TiN [Fm-3m], O atom adsorption on the (100) surface, (501) vicinal without reconstruction, 10.5 Å wide terraces separated by steps running along [010], O–O spacing 8.4 Å parallel to the steps
functional: RPBE on rescaled PBEsol geometries
remark: the same calculation in r2SCAN+rVV10 missed its lab check; a single point with large forces left, so relaxing it would change the energy
step binding energy (most stable step site vs. most stable terrace site, positive if the step is favored): 1.17 eV
change in step line energy upon O segregation from the terrace to the step edge: -137 meV/Å
dilute-limit Boltzmann estimate of log10(best step site occupancy/best terrace site occupancy) at 25 °C: 19.8
dilute-limit Boltzmann estimate of log10(best step site occupancy/best terrace site occupancy) at 200 °C: 12.5
dilute-limit Boltzmann estimate of log10(best step site occupancy/best terrace site occupancy) at 400 °C: 8.8